First-principles data

The (101) surface of Sn3Se [Pmm2] was studied in r²SCAN+rVV10, where its surface energy equals 0.46 J/m2.
Within an optimally tuned hybrid (PBE-based), YCu2ScS4 [No. 10] is found to have a tuned share of exact exchange at short range of 28.2 % and a spread of the Wannier function that it's tuned on of 2.16 Å².
Within r²SCAN+U, Ba6Mo5O20(AsO4) [No. 2] (remark: the magnetic order is undecided) is found to have a net moment of 0.03 μB/atom.
Within r2SCAN, Na3CuSe2 [R-3c] is found to have a shear modulus of 13 GPa and a Young's modulus of 34 GPa.
Dy2Ge2O7 [Fd-3m] was studied in r2SCAN, where its energy of formation equals -2.87 eV/atom.
Zn3Ge7P6 [No. 115] was studied in r2SCAN, where its density equals 4.48 g/cm³, its energy above competing phases equals 37 meV/atom and its cohesive energy equals 3.42 eV/atom.
Within HSE06, Y2CoMnO6 [No. 8] is found to have a largest atomic moment of 3.23 μB and a magnetisation of 0.00 T.
Hg2InNbO6 [No. 148] was studied in r2SCAN, where its bulk modulus equals 175 GPa.